First-principles data

Crystal  Symmetry  Method  Remark  ΔH_mix relative to VFeP (Pnma) and TaFeP (Pnma) [meV/atom]
Fe2P2TaV  Pmn2_1, orthorhombic  AM05  doubtful: it includes the strain energy of another functional's geometry  6.905